{"formula": "gaseous Cu(acac)(PF3)", "case": "name: (acetylacetonato)(trifluorophosphine)copper", "xc": "binary-encounter-Bethe (BEB) theory on Hartree-Fock orbitals with an ωB97M-V threshold", "remark": "not checked against measurements; Hartree-Fock's electronic state may differ from DFT's", "total electron-impact ionization cross section at 70 eV [Å²]": 19.5, "total electron-impact ionization cross section at 100 eV [Å²]": 20.4, "total electron-impact ionization cross section at 200 eV [Å²]": 18.2, "total electron-impact ionization cross section at 500 eV [Å²]": 11.9, "total electron-impact ionization cross section at 1000 eV [Å²]": 7.56}
{"formula": "gaseous SeCl2", "case": "name: selenium dichloride", "xc": "binary-encounter-Bethe (BEB) theory on Hartree-Fock orbitals with an ωB97M-V threshold", "remark": "not checked against measurements", "total electron-impact ionization cross section at 70 eV [Å²]": 10.0, "total electron-impact ionization cross section at 100 eV [Å²]": 9.53, "total electron-impact ionization cross section at 200 eV [Å²]": 7.26, "total electron-impact ionization cross section at 500 eV [Å²]": 4.11, "total electron-impact ionization cross section at 1000 eV [Å²]": 2.45}